Computed values

Crystal  Symmetry  Case  Method  Remark  Result
free-standing (011) slab of polar orthorhombic (Pca21) Hf<sub>0.5</sub>Zr<sub>0.5</sub>O<sub>2</sub> with 8 cation layers  -  polar axis along c, alternating Hf and Zr planes, clean surfaces labeled by the as-cut polarization  r2SCAN+rVV10  not checked against measurements; the film left that phase as it relaxed, and what it became depends on the search  effective coordination number in cation layer 7 (counted from the polarization's positive face) 6.5; effective coordination number in cation layer 8 (counted from the polarization's positive face) 5.6
perovskite NaNbO3  -  stress-free, space group Cc, pseudocubic axes a ≤ b ≤ c  PBEsol on r2SCAN+rVV10 geometries  not checked against measurements; functionals give different space groups  mean Born effective charge of Na along a 1.10 e; mean Born effective charge of Na along b 1.10 e; mean Born effective charge of Na along c 1.10 e; mean Born effective charge of Nb along a 7.57 e; mean Born effective charge of Nb along b 7.54 e; mean Born effective charge of Nb along c 7.54 e
β-Si3N4  P63/m  B on Si's site next to a vacancy of N, charge +1, spin 1/2, on the N site with 3 Si at a mean 1.73 Å, about Cs symmetry, nucleus: N with 3 Si at 1.69 to 1.75 Å, 1.69 Å from the atom with the most spin  HSE06  this charge is never the stable one  net p spin on the atom (in its PAW sphere) 0.052 electrons
surface reaction WBr5* + SiH3* ⟶ WBr4* + SiH3Br* on the Si-terminated tetragonal WSi2(112) slab  -  -  rev-vdW-DF2  this method puts whole depositions too far uphill; the surface itself rearranges  reaction energy (each species adsorbed separately) 0.66 eV
bare NiAl(110)  -  surface Al atom (bonded to 6 Ni and 4 Al, and to C of the adsorbate; level with the adsorbate-free surface's top heavy atom) beside intact adsorbed CH2, coverage 1.08 per nm²  PBEsol ΔSCF on r2SCAN+rVV10 geometries  its lab check passed, but had no case like this; its calibration, in a metal, may not carry over  core-level Al 2p3/2 binding energy (from the Fermi level, calibrated to one measured line) 72.77 eV
the gas-phase dissociation Sn(NCO)4 → Sn(NCO)3 + NCO  -  -  ωB97M-V//ωB97X-D3(BJ)  not checked against measurements  bond dissociation energy at 0 K 3.57 eV
calcium-doped Hf<sub>0.5</sub>Zr<sub>0.5</sub>O<sub>2</sub> in the polar Pca2_1 phase, Ca on 3.12% of cation sites with compensating V_O on 1.56% of O sites  -  (111) film with ε<sub>xx</sub> = ε<sub>yy</sub> = +2% in the film plane, one Zr<sub>16</sub>Hf<sub>15</sub>CaO<sub>63</sub> SQS supercell, homogeneous reversal via space group Pbcm, O atoms traversing the cation planes  r2SCAN+rVV10  -  volume per cation site (at the transition state) 33.88 Å³; calculated band gap (at the transition state) 3.9 eV
a-In–Ga–Zn–O with cation ratio In:Ga:Zn = 2:1:1  -  O atom (neighbours Zn at 1.93 Å (which has 4 O), In at 2.13 Å (5 O), In at 2.22 Å (6 O), In at 2.61 Å (5 O); 2.62 Å from the defect) at an O vacancy (charge +1; the missing O was bonded to 2 In and 2 Zn; nearest metals Zn at 1.8 Å, Zn at 1.9 Å, In at 2.0 Å, In at 2.4 Å and Ga at 3.7 Å)  HSE06 on r2SCAN geometries  not checked against measurements; a learned potential made the glass; it may ionize in a larger cell; this form is never the stable one in HSE06  isotropic ¹⁷O hyperfine coupling -100 MHz; principal ¹⁷O hyperfine value (smallest in size) -87.0 MHz; principal ¹⁷O hyperfine value (middle in size) -88.0 MHz; principal ¹⁷O hyperfine value (largest in size) -125 MHz
Σ33 (714)[11-2] CSL symmetric tilt grain boundary in Cu (fcc)  -  -  r²SCAN  not checked against measurements  work of separation 2.94 J/m²
a-In–Ga–Zn–O with cation ratio In:Ga:Zn = 1:3:2  -  O atom (bonded to 1 In, 1 Ga and 2 Zn; 3.21 Å from the defect) at interstitial H (charge +1; as a hydroxyl; nearest metals Zn at 2.4 Å, In at 2.4 Å, Zn at 2.5 Å, Zn at 2.7 Å and Zn at 2.7 Å)  r²SCAN  such values missed their lab check; a learned potential made the glass  quadrupole coupling C_Q of ¹⁷O -2.82 MHz; field-gradient asymmetry η 0.58
Si(111), with one H on each top Si atom  -  ordered monolayer of the alkyne C14H26 (Si-H* + R-C≡CH → Si-CH=CHR*, R = dodecyl), 3.91 molecules per nm², 2 per cell  r2SCAN+rVV10 on rev-vdW-DF2 geometries  this kind of calculation missed its lab check; such changes were mostly too negative  change in work function on coating (the step in the vacuum level, with no band bending) -0.99 eV
reaction Mo(N(CH3)2)2* → Mo(CH3NCH2)(N(CH3)2)* + H* on Mo(111)  -  -  rev-vdW-DF2  this method missed its lab check  activation barrier from the adsorbed reactant 0.47 eV
interstitial H at the coincidence interface of NiAl(110) with Ru(0001)  -  one solute atom per 0.93 nm², matched at 8:15 surface cells, rotated by 30°, Ru strained by -0.2% and -2.2%  PBEsol  the same calculation in r2SCAN missed its lab check; an idealized interface, with no sites tried inside the Ru; the conductor would break within itself first  Rice-Wang change in the work of separation per solute atom (negative if embrittling) (solute on the Ru fracture surface) -0.69 eV
isolated neutral Si–Rh atom pair  -  lowest-energy state found, with respect to the isolated atoms  scalar-relativistic CCSD(T)  not checked against measurements  interaction energy (0.2 Å apart) 11309.7 eV; interaction energy (0.25 Å apart) 6930.0 eV; interaction energy (0.3 Å apart) 4556.6 eV; interaction energy (0.35 Å apart) 3175.1 eV; interaction energy (0.4 Å apart) 2259.5 eV; interaction energy (0.45 Å apart) 1614.3 eV
Al<sub>2</sub>NiSc  Cmcm, orthorhombic  r²SCAN meta-GGA geometry, axes labelled b, c, a from longest to shortest  PBEsol  -  ballistic conductance per area (across the (001) plane) 0.351 ×10¹⁵ S/m²; ballistic conductance per area (across the (100) plane) 0.553 ×10¹⁵ S/m²; ballistic conductance per area (across the (010) plane) 0.418 ×10¹⁵ S/m²; ballistic conductance per area (across the (110) plane) 0.558 ×10¹⁵ S/m²; ballistic conductance per area (across the (101) plane) 0.508 ×10¹⁵ S/m²; ballistic conductance per area (across the (011) plane) 0.406 ×10¹⁵ S/m²
hydroxylated m-HfO<sub>2</sub>(-111) with 2.3 terminal and 2.3 bridging OH groups per nm²  -  band of the O-H stretch of OH bonded to Hf (one mode per cell) at the reacting site before the step OH* + EtSH → SEt* + H2O, A<sub>cell</sub> = 1.3 nm²  r2SCAN+rVV10  not checked against measurements  infrared intensity (per cell, field normal to the surface) 13 km/mol